Simulation summary

formula, symmetry, case, theory, remark, result
zinc-blende magnesium selenide, "F-43m, No. 216", "Cr_Mg defect, x_Cr = 3.7%", Hartree-Fock, -, total spin moment per cell 4 μ_B; largest single-site spin moment (m_max) 3.768 μ_B
ScCoNiGa, F-43m, "Hf substituting for Sc, 1 in 8", r2SCAN, doubtful: two programs disagree under PBEsol, total spin moment per cell 9.223 μ_B
CsKS, P4/nmm, "neutral K vacancy, 24-atom cell", vdW-DF-C09, -, total spin moment per cell 0.936 μ_B; largest single-site spin moment (m_max) 0.159 μ_B
H4MnAs3NS6, "R3, No. 146", "O_N defect, 1 out of 4", r2SCAN+rVV10, -, total spin moment per cell 19 μ_B; largest single-site spin moment (m_max) 4.405 μ_B
pyrite-type ruthenium diselenide, -, "Ru_Se (q = 0) defect, 24-atom host supercell", PBEsol, -, total spin moment per cell 1.969 μ_B; largest single-site spin moment (m_max) 0.981 μ_B
orthorhombic lanthanum yttrium oxide, "Pnma, No. 62", "Sr_Y defect, 1 out of 8", DD-PBE0, -, total spin moment per cell 1 μ_B
KB2SbO6, "R-3, No. 148", "Cu_i (q = 0) defect, 40-atom host supercell", r2SCAN, "doubtful: the moment doesn't fit the electron count, so bands are partly filled on this k-mesh", total spin moment per cell 0.556 μ_B; largest single-site spin moment (m_max) 0.051 μ_B
InAl2NP2, "Imm2, No. 44", "Cd_In defect, 1 out of 5", r2SCAN, doubtful, total spin moment per cell 0.258 μ_B; largest single-site spin moment (m_max) 0.019 μ_B
Cu2O, Pn-3m, "Cr substituting for Cu, 1 in 16", r2SCAN, -, total spin moment per cell 5 μ_B; largest single-site spin moment (m_max) 3.968 μ_B
ZrRhPdNi, "Pmmm, No. 47", "Fe_Rh defect, 1 out of 8", PBEsol, doubtful, total spin moment per cell 4.542 μ_B
Ba3W2O9, "R-3c, No. 167", "Gd_Ba defect, 1 out of 6", PBEsol+SOC, -, total spin moment per cell 5.995 μ_B; largest single-site spin moment (m_max) 6.559 μ_B; magnitude of the largest atomic orbital magnetic moment 0.172 μ_B
InCrS3, -, "P_S defect (next to 1 Cr and 2 In) in a sheet, 1 out of 12", MS0, -, total spin moment per cell 11 μ_B; largest single-site spin moment (m_max) 2.926 μ_B
In2Al2BAs5, R3m, "Hf substituting for In (site 2 of 2), 1 in 8", PBE0, doubtful, total spin moment per cell 0.500 μ_B; largest single-site spin moment (m_max) 0.217 μ_B
RbLi2InCl6, "R-3, No. 148", "In_i (q = 0) defect, 30-atom host supercell", PBEsol, -, total spin moment per cell 1 μ_B; largest single-site spin moment (m_max) 0.335 μ_B
CdIn2O4, I41/amd, "Pt substituting for Cd, 1 in 4", PBEsol, -, total spin moment per cell 2.074 μ_B; largest single-site spin moment (m_max) 1.160 μ_B
LaTaO4, Cmc21, "Sn substituting for Ta, 1 in 4", PBEsol, -, total spin moment per cell 1 μ_B; largest single-site spin moment (m_max) 0.478 μ_B